Calculated properties

| Compound | Symmetry | Case | Method | Remark | Result |
|---|---|---|---|---|---|
| Rh₂CaGeP | I4mm | - | DFT-PBEsol | - | electronic density of states near the Fermi level (within about 0.2 eV) 0.509 states/eV per atom; polycrystalline shear modulus in the Voigt-Reuss-Hill approximation 68.14 GPa; aggregate Young's modulus Y (VRH) 173.8 GPa; elastic stiffness c11 218.6 GPa; elastic stiffness c12 87.16 GPa; elastic stiffness c13 92.31 GPa |
| (110)-oriented InFe₂Nb surface | Fm3̄m | 6.4 Å slab | DFT-PBEsol | - | electronic density of states near the Fermi level (within about 0.2 eV) 1.106 states/eV per atom; spin polarization P close to the Fermi level -49.88 %; largest single-site spin moment (m_max) 1.932 μB |
| Pd₂HfSi₂ | I4/mmm | - | DFT-r2SCAN | - | electronic density of states near the Fermi level (within about 0.2 eV) 0.452 states/eV per atom |
| Ag₂LaCa₂Ge₂ | R3̄m | - | r2SCAN+SOC | - | electronic density of states near the Fermi level (within about 0.2 eV) 0.304 states/eV per atom |
| (101̄0)-oriented ZrSc₂N₃ surface | P3̄m1 | 13.8 Å slab | DFT-HSE06 | - | electronic density of states near the Fermi level (within about 0.2 eV) 0.104 states/eV per atom |
| (100)-oriented ZnAu₂MgBa surface | I4̄m2 | 6.5 Å slab | HISS | - | electronic density of states near the Fermi level (within about 0.2 eV) 0.360 states/eV per atom |
| Cu₃ScY₂ | P4/mmm | - | HISS | - | electronic density of states near the Fermi level (within about 0.2 eV) 0.473 states/eV per atom |
| (112̄0)-oriented AlZr₂N surface | R3̄m | 8.0 Å slab | optPBE-vdW | - | electronic density of states near the Fermi level (within about 0.2 eV) 0.568 states/eV per atom |
| (311)-oriented InPd₃ surface | Pm3̄m | 4.8 Å slab | r2SCAN+SOC | - | electronic density of states near the Fermi level (within about 0.2 eV) 0.570 states/eV per atom |
| (010)-oriented GaNi₂Y₂ surface | Immm | 13.2 Å slab | DFT-r2SCAN | - | electronic density of states near the Fermi level (within about 0.2 eV) 0.770 states/eV per atom |
| (110)-oriented Pt₂BaSb₂ surface | C2/m | 14.3 Å slab | HSE03 | - | electronic density of states near the Fermi level (within about 0.2 eV) 0.401 states/eV per atom |
| (110)-oriented Bi₂SnHg surface | Fm3̄m | 8.1 Å slab | DFT-PBEsol | doubtful | electronic density of states near the Fermi level (within about 0.2 eV) 0.559 states/eV per atom |
| (010)-oriented CuPS surface | Pnma | 8.8 Å slab | r2SCAN+rVV10 | - | electronic density of states near the Fermi level (within about 0.2 eV) 0.351 states/eV per atom |
| Ir3Rh2 | I4/mmm | (110) surface, 7.6 Å film | HSE12s | - | electronic density of states near the Fermi level (within about 0.2 eV) 1.236 states/eV per atom |
| (110)-oriented Zn₂PdTi surface | F4̄3m | 8.6 Å slab | rMS-RPBEl | - | electronic density of states near the Fermi level (within about 0.2 eV) 0.553 states/eV per atom |
| (101̄0)-oriented Cu₃Co₂Ti₃ surface | P6̄2m | 5.6 Å slab | DFT-r2SCAN | - | electronic density of states near the Fermi level (within about 0.2 eV) 1.056 states/eV per atom |